Calculated properties

compound  system  theory  remark  result
an O vacancy near the interface of amorphous HfO2 on monolayer WSe2  2.5 Å into the amorphous HfO2 from interface 1, at a site bonded to 3 Hf  HSE06+D3(BJ)  one site in one model; one charge is only metastable; the defect moves or rebonds away from this site; a lower structure may be missing; this method missed its lab check; includes rebonding  vertical transition level εv(+1 → +2) above the monolayer WSe₂ valence band maximum 0.20 eV; total mass-weighted displacement, +2/+1 17.5 amu^½ Å
non-crystalline silicon oxycarbide containing 9 atom % C but no H (simulation cell Si₄₂C₁₀O₆₄)  reaction Si-C + CH3OH → Si-OCH3 + H-C of one molecule with one Si-C bond, cleavage of one 2.05 Å bond chosen for a low-lying transition state, between an attacked Si bonded to 2 O and 2 C and a leaving C bonded to 4 Si at 100°, 101° and 113° to the cleaved bond  r2SCAN+rVV10  this method missed its lab check on reaction energies; the glass is a bond-switching model  energy of reaction from the separated gas molecule and glass, negative when energetically favored -1.00 eV
reaction 9/13 ZrAl3(s) + Al(CH3)3(g) → 10/13 Al4C3(s) + 9/13 ZrC(s) + 9/2 H2(g)  -  r2SCAN+rVV10//rev-vdW-DF2  this method missed its lab check, putting depositions too far uphill  electronic reaction energy ΔEr 0.12 eV; Gibbs free energy of reaction at 200 °C and 1 bar partial pressure of each gas -2.06 eV; Gibbs free energy of reaction at 300 °C and 1 bar partial pressure of each gas -2.35 eV; Gibbs free energy of reaction at 400 °C and 1 bar partial pressure of each gas -2.65 eV
GaSb (F-43m) with C on 6.25% of the Ga sites (1.1×10²¹ cm⁻³)  periodic array of neutral dopants, at the undoped r2SCAN+rVV10 lattice, site symmetry -43m  r2SCAN meta-GGA  not checked against measurements  ⟨dNN⟩ around C 2.339 Å; distance of C from the ideal lattice position 0.00 Å; ⟨dNN⟩ of the replaced atom in the pure host 2.643 Å
bare Ni(111)  surface Ni atom (bonded to 9 Ni, and to O and C of the adsorbate; 0.1 Å above the adsorbate-free surface's top heavy atom) beside the adsorbed product of the step CoCp(CO)2 → Co(C5H5)(CO)* + CO*, coverage 1.20 per nm²  RPBE ΔSCF on r2SCAN+rVV10 geometries  its lab check passed, but had no case like this; its calibration, in a metal, may not carry over; the product may have lower forms; about the mean of a spin-split line  Ni 2p3/2 core-level binding energy relative to EF (calibrated against one experimental peak) 851.96 eV
reaction Hf(N(CH3)2)2CpN* + H* → Hf(N(CH3)2)CpN* + HN(CH3)2* on Hf/N-terminated HfN(100)  -  harmonic transition-state theory on RPBE//rev-vdW-DF2  a much lower path may exist  common logarithm of the rate constant of the forward reaction in s⁻¹ per site, at 200 °C and unit coverages -8.2; common logarithm of the rate constant of the forward reaction in s⁻¹ per site, at 300 °C and unit coverages -4.4; common logarithm of the rate constant of the forward reaction in s⁻¹ per site, at 400 °C and unit coverages -1.7; log₁₀(k_−1/s⁻¹), reverse step, per site with θ = 1 for each reacting adsorbate, T = 300 °C -3.6
interstitial O near the interface of SiO2 on the polar faces of 4H-SiC  0.7 Å into the amorphous SiO2 from interface 1, the Si face, (0001), of 4H-SiC against SiO2, bonded to 1 C + 1 Si at charge +2, bonded to 1 Si at charge -2  HSE06 hybrid DFT  one site in one model; this method missed its lab check  ε(+2/0) − E_VBM, 4H-SiC 0.56 eV; EC − E(+2/0) for 4H-SiC 2.58 eV; E(+2/0) − EV, with EV of amorphous SiO₂ 2.77 eV; trap depth below the conduction band of amorphous SiO₂, +2/0 transition 4.70 eV
a-InGaZnO (In:Ga:Zn = 3:1:1)  O atom (bonded to 2 In and 2 Ga; 3.98 Å from the defect) at interstitial H (charge -1; as H on metal; nearest metals In at 1.9 Å, In at 2.0 Å, Zn at 2.7 Å, Ga at 2.9 Å and In at 3.4 Å)  HSE06 on r2SCAN geometries  such values missed their lab check; a learned potential made the glass; usually not the lowest form at this charge  C_Q(¹⁷O) 2.39 MHz
fluorinated monoclinic ZrO2(-111), with 18.0 F per nm²  reaction Zr* + 4 F* + 2 pyridine(g) → Zr vacancy + ZrF4(py)2(g) (py = pyridine) at a top Zr atom (originally bonded to 6 F; already out on the surface, 6.4 Å from its lattice site), in a rebuilt form of the surface, 1.33 nm² cell  HSE06-D3(BJ)//r2SCAN+rVV10  not checked against measurements; the surface has many rebuilt forms, and lower ones may exist; the surface is metastable, as it has a lower form  overall reaction energy per removed atom 0.44 eV
diffusion of Ti along the fcc Ir Σ5 (310)[001] symmetric tilt GB  -  DFT (PBEsol)  the same calculation in r2SCAN missed its lab check  solute segregation energy from the preferred site in bulk iridium (negative for binding) -0.22 eV
diffusion of the pair of substitutional P and a vacancy on Al sites along the Σ5 (310)[001] symmetric tilt grain boundary in CsCl-type IrAl  -  DFT (PBEsol)  not checked against measurements  migration energy barrier in the [001] direction 1.59 eV
α-cristobalite SiO2(101) with 4.9 single silanols per nm²  band of the Si-O stretch of OH bonded to Si (mixed with the motion of the slab's own bonds; bend of OH bonded to Si; the higher in wavenumber of 2 such; 8 modes per cell) at the reacting site before the step O-MoOCl3* + H → O-MoOCl2* + HCl (earlier: MoOCl4 binds at O-H and loses Cl as HCl), 1.6 nm² cell  DFT (PBEsol)  not checked against measurements; rough, from few k-points  IIR per cell (in-plane, x + y) 690 km/mol